At the MS-PBEl level, ZrPtGe [Pnma] (remark: doubtful: the average over energy may be far from the value at the Fermi level itself, and can even change the other way) shows a density of states N(E) averaged over approximately EF ± 0.4 eV of 0.271 states/eV per atom.
At the PBEsol level, ordered Ga0.5Al0.5N(010) [Pna21] (15.7 Å film) shows an EA of 3.37 eV.
At the HISS level, Y2IrIn(110) [P4/mmm] (12.1 Å film) shows a WF of 3.62 eV.
According to r2SCAN, As substituting for Ge (site 2 of 6) in PbSi5Ge6 [P3m1] (1 in 18) has an a-axis lattice constant of 3.980 Å, a lattice constant c of 20.00 Å, a mean dopant–neighbour distance over the 4 closest atoms of 2.603 Å and an atomic volume change ΔΩ/Ω0 of 0.312 %.
According to HSE06, CsRbH2Br4 [I422] has a volume per atom of 34.1 A^3/atom.
According to PBEsol, CsKNa2SeTe [P4mm] has a computed energy gap of 1.97 eV.
At the MGGAC level, the (10-11) surface of Fe3Al [P63/mmc] (9.0 Å film) shows a net magnetic moment μ of 2.01 Bohr magnetons per atom.
At the PET-MAD-S 1.6 (machine-learned potential) level, a neutral V_Mg center in MgZr3N [Pm-3m] (35-atom cell, from the pure elements) shows a ΔEf of 2.64 eV.